{"formula": "GaAl3N2P2", "sg": "P3m1", "case": "(11-20) surface, 5.2 Å film", "xc": "GAM", "remark": "doubtful: it includes the strain energy of another functional's geometry", "E_surf [J/m^2]": 0.65}
{"formula": "La₅Ga₂Sn", "sg": "I4/mcm", "case": "La_Ga (q = 0), 32 atoms per supercell", "xc": "WC", "electronic density of states near the Fermi level (within about 0.4 eV) [states/eV per atom]": 1.139}
{"formula": "In₂AlPAs₂(100)", "sg": "I4̄m2", "case": "thickness t = 6.2 Å", "xc": "TPSS", "ionization energy [eV]": 5.10}
{"formula": "In₄Sn₃O₁₂", "sg": "P1", "case": "Ga_In (site 3 of 4), 1-in-8 replacement", "xc": "DFT-HSE06", "substitution energy [eV]": -0.35}
{"formula": "Ga₂S₂Te", "sg": "I4₁md", "case": "Pd_Ga, 1-in-12 replacement", "xc": "TASK", "total spin magnetic moment of the cell [μ_B]": 1, "largest single-site spin moment (m_max) [μ_B]": 0.357}
{"formula": "ScSbTe₃(010)", "sg": "Pnma", "case": "thickness t = 8.4 Å", "xc": "DFT-r2SCAN", "E_surf [J/m^2]": 0.35}
{"formula": "Hf₂Ge", "sg": "I4/mcm", "case": "Nb_Hf, 1-in-16 replacement", "xc": "DFT (LDA)", "remark": "doubtful: it includes the strain energy of another functional's geometry", "substitution energy [eV]": 0.28}
{"formula": "Au3Ag2Bi3", "sg": "P63/mcm", "xc": "DFT-r2SCAN", "cell parameter a [Å]": 8.503, "c [Å]": 5.797}
{"formula": "Ru2ZnAl3", "sg": "P4/mmm", "case": "(101) surface, 5.8 Å film", "xc": "PBEsol+DMFT", "largest long-lived d-shell local moment in the paramagnetic state [μ_B]": 0.166, "maximum instantaneous local moment of a d shell [μ_B]": 1.417, "quasiparticle mass renormalisation": 1.135}
{"formula": "SrCuBi(112̄0)", "sg": "P6₃/mmc", "case": "thickness t = 9.2 Å", "xc": "DFT-HSE06", "remark": "doubtful: it includes the strain energy of another functional's geometry", "E_surf [J/m^2]": 0.70}
{"formula": "Ti₄WC₄N", "sg": "R3̄m", "case": "S_N, 1-in-4 replacement", "xc": "DFT-r2SCAN", "substitution energy [eV]": 2.34}
{"formula": "Ge₂PtSe₂Te₂", "case": "Bi_Ge in a sheet, 1-in-10 replacement", "xc": "DFT-HSE06", "remark": "doubtful", "work function φ [eV]": 5.29}
{"formula": "AlSiCN(112̄0)", "sg": "P3m1", "case": "thickness t = 6.2 Å", "xc": "HSEsol", "remark": "doubtful: it includes the strain energy of another functional's geometry", "E_surf [J/m^2]": 2.74}
{"formula": "ScIrCoB₂", "sg": "I4̄m2", "xc": "AM05", "electronic density of states near the Fermi level (within about 0.4 eV) [states/eV per atom]": 0.484}
{"formula": "WAl₄", "sg": "P1", "case": "Pb_W (11-fold site), 1-in-6 replacement", "xc": "DFT-r2SCAN", "cell parameter a [Å]": 5.276, "lattice parameter b [Å]": 5.308, "c [Å]": 9.311, "mean distance between the dopant and its 11 nearest neighbours [Å]": 2.970, "ΔV_atom/V_atom [%]": 3.909}
{"formula": "ordered Cd₀.₄Hg₀.₄Zn₀.₂Se(100)", "sg": "I4̄m2", "case": "thickness t = 8.5 Å", "xc": "PET-MAD-S 1.6 (machine-learned potential)", "E_surf [J/m^2]": 0.29}
{"formula": "TaMo₃Se₈", "sg": "Pmm2", "case": "P_Se (site 3 of 4), 1-in-16 replacement", "xc": "rVV10", "remark": "doubtful: the cells may differ in a second way, such as a distortion that only some of them made, so their differences needn't come from the stated change", "substitution energy [eV]": 1.08}
{"formula": "Ba2AgAuSb2", "sg": "P-6m2", "case": "neutral Ag-on-Ba antisite, 24-atom cell", "xc": "DFT-r2SCAN", "electronic density of states near the Fermi level (within about 0.4 eV) [states/eV per atom]": 0.164}
{"formula": "Ga3Al2PAs4", "sg": "Cm", "case": "(010) surface, 6.0 Å film", "xc": "PET-MAD-S 1.6 (machine-learned potential)", "E_surf [J/m^2]": 0.82}
{"formula": "ordered In₀.₅Ga₀.₅Sb", "sg": "I4̄2d", "xc": "PET-MAD-S 1.6+D3(BJ) (machine-learned potential)", "incompressibility [GPa]": 47}
{"formula": "ordered Cd₀.₅Zn₀.₅S₀.₈Se₀.₂", "sg": "Cm", "case": "V_Zn (q = 0) (site 4 of 5), pure-element reservoirs, 40-atom supercell", "xc": "DFT-r2SCAN", "ΔE_f [eV]": 4.06}
{"formula": "PbSnS₂", "sg": "P3m1", "case": "V_Pb (q = 0), 36 atoms per supercell", "xc": "rVV10", "avg. 1NN radial relaxation around the defect (+ outward, − inward) [Å]": 0.148, "largest displacement of a host atom [Å]": 0.705}
{"formula": "HfTiZnGa(100)", "sg": "I4̄m2", "case": "thickness t = 6.2 Å", "xc": "DFT-r2SCAN", "calculated band gap [eV]": 0.00}
{"formula": "CaLa₄N₄(001)", "sg": "I4/m", "case": "thickness t = 5.3 Å", "xc": "AM05", "calculated band gap [eV]": 0.00}